- Ta2O5 (space group Cmmm), applied [100]–[010] shear of +3.6%: r2SCAN wavenumber of the lowest-lying optical phonon at the Brillouin zone centre (negative if imaginary) -29.93 cm⁻¹
- Cd2Hg2Se3Te (space group Pm), ε_biax = +0.75% in the (100) plane: r2SCAN wavenumber of the lowest-lying optical phonon at the Brillouin zone centre (negative if imaginary) 18.56 cm⁻¹
- Au2AgTeSe3I (space group Cm), +3% [001] uniaxial strain: r2SCAN wavenumber of the lowest-lying optical phonon at the Brillouin zone centre (negative if imaginary) 19.90 cm⁻¹
- NbCa5O6 (space group C2/m), +2.4% strain along [100], no Poisson relaxation: r2SCAN wavenumber of the lowest-lying optical phonon at the Brillouin zone centre (negative if imaginary) 56.19 cm⁻¹
- Ru4AlTa (space group F-43m): PBEsol wavenumber of the lowest-lying optical phonon at the Brillouin zone centre (negative if imaginary) -95.70 cm⁻¹
- Ga4InAs5 (space group I-4m2), in the InGa4P5 lattice: PBEsol wavenumber of the lowest-lying optical phonon at the Brillouin zone centre (negative if imaginary) 30.33 cm⁻¹
- MoPt5 (space group Cmmm): EAM (force field) wavenumber of the lowest-lying optical phonon at the Brillouin zone centre (negative if imaginary) 83.39 cm⁻¹
- ZrSi4C5 (space group I-4), in the TiSi4C5 lattice: PBEsol wavenumber of the lowest-lying optical phonon at the Brillouin zone centre (negative if imaginary) 230.1 cm⁻¹
- InAl2NSb2 (space group Cm), on the lattice of InGa2NSb2: r2SCAN wavenumber of the lowest-lying optical phonon at the Brillouin zone centre (negative if imaginary) 26.05 cm⁻¹
- YLa5O9 (space group P31m): r2SCAN wavenumber of the lowest-lying optical phonon at the Brillouin zone centre (negative if imaginary) 67.82 cm⁻¹
- In4P3Sb (space group I-42m): PBEsol wavenumber of the lowest-lying optical phonon at the Brillouin zone centre (negative if imaginary) 53.11 cm⁻¹
- PtCa2O4 (space group Cmmm): r2SCAN wavenumber of the lowest-lying optical phonon at the Brillouin zone centre (negative if imaginary) 120.8 cm⁻¹, orientationally averaged electronic relative permittivity ε_r,∞ 4.113, zero-frequency electronic refractive index (directional average) 2.028
- CdBr3 (space group C2): r2SCAN (remark: doubtful: it relaxed to a cell whose proportions differ from the given one's by over 8%) wavenumber of the lowest-lying optical phonon at the Brillouin zone centre (negative if imaginary) 31.40 cm⁻¹, orientationally averaged electronic relative permittivity ε_r,∞ 3.541, zero-frequency electronic refractive index (directional average) 1.882
- Al2InSc2N5 (space group R-3m): r2SCAN wavenumber of the lowest-lying optical phonon at the Brillouin zone centre (negative if imaginary) 102.8 cm⁻¹, lattice thermal conductivity (κ_xx + κ_yy + κ_zz)/3 at room temperature 10.42 W/m·K, lattice thermal conductivity κ_⊥ (normal to c) at room temperature 12.47 W/m·K, c-axis phonon thermal conductivity κ_ph at room temperature 6.326 W/m·K, average κ_L at room temperature (isotopically pure) 10.43 W/m·K
- RbCd4P2As (space group R-3m), +0.5% biaxial strain in the (0001) plane: PBEsol wavenumber of the lowest-lying optical phonon at the Brillouin zone centre (negative if imaginary) 34.83 cm⁻¹
- PtRh4 (space group I4/m): PBEsol wavenumber of the lowest-lying optical phonon at the Brillouin zone centre (negative if imaginary) 157.2 cm⁻¹
- Zn3Cd3S2Se4 (space group Cm): PBEsol wavenumber of the lowest-lying optical phonon at the Brillouin zone centre (negative if imaginary) 39.25 cm⁻¹
- NaSrBa2 (space group Pmmm): LDA wavenumber of the lowest-lying optical phonon at the Brillouin zone centre (negative if imaginary) 44.02 cm⁻¹
- Ta2WO8 (space group Cm), +2.25% biaxial strain in the (001) plane, other dimensions held: PBEsol wavenumber of the lowest-lying optical phonon at the Brillouin zone centre (negative if imaginary) -278.3 cm⁻¹
- Bi3GaHf2 (space group P-4m2): HSE06 wavenumber of the lowest-lying optical phonon at the Brillouin zone centre (negative if imaginary) 58.51 cm⁻¹
- PbHgF6 (space group R-3), in the HgSnF6 lattice: AM05 wavenumber of the lowest-lying optical phonon at the Brillouin zone centre (negative if imaginary) 51.21 cm⁻¹
- Cd3Al3Bi3SeS2 (space group Cm), on the lattice of Cd3Ga3Bi3SeS2: PET-OMat-S (machine-learned potential) wavenumber of the lowest-lying optical phonon at the Brillouin zone centre (negative if imaginary) 36.55 cm⁻¹
- Tl2ZnSe4 (space group I-42m): LDA wavenumber of the lowest-lying optical phonon at the Brillouin zone centre (negative if imaginary) 49.38 cm⁻¹
- RuV2Ti (space group F-43m), 9 GPa: PBEsol wavenumber of the lowest-lying optical phonon at the Brillouin zone centre (negative if imaginary) 238.2 cm⁻¹
- anatase TiO2: Buckingham (force field) wavenumber of the lowest-lying optical phonon at the Brillouin zone centre (negative if imaginary) 225.7 cm⁻¹
- AlV5 (space group Cmmm): r2SCAN wavenumber of the lowest-lying optical phonon at the Brillouin zone centre (negative if imaginary) 151.0 cm⁻¹
- AlScN2 (space group R3m): PBEsol wavenumber of the lowest-lying optical phonon at the Brillouin zone centre (negative if imaginary) 70.74 cm⁻¹, orientationally averaged electronic relative permittivity ε_r,∞ 5.993, zero-frequency electronic refractive index (directional average) 2.448, birefringence (n_e − n_o) -0.077
- MgSc2O4 (space group R3m): r2SCAN wavenumber of the lowest-lying optical phonon at the Brillouin zone centre (negative if imaginary) 114.8 cm⁻¹, orientationally averaged electronic relative permittivity ε_r,∞ 3.804, zero-frequency electronic refractive index (directional average) 1.950, birefringence (n_e − n_o) -0.062
- GeSe (space group R-3m): rVV10 wavenumber of the lowest-lying optical phonon at the Brillouin zone centre (negative if imaginary) 53.08 cm⁻¹
- MgNa2SiSe4 (space group I-42m): MACE-MPA-0 (machine-learned potential) wavenumber of the lowest-lying optical phonon at the Brillouin zone centre (negative if imaginary) 29.52 cm⁻¹
- InGa2AsSb2 (space group Imm2), +3% [001] uniaxial strain: PBEsol wavenumber of the lowest-lying optical phonon at the Brillouin zone centre (negative if imaginary) 42.75 cm⁻¹
- InHfY2N (space group P4/mmm): PBEsol wavenumber of the lowest-lying optical phonon at the Brillouin zone centre (negative if imaginary) 91.31 cm⁻¹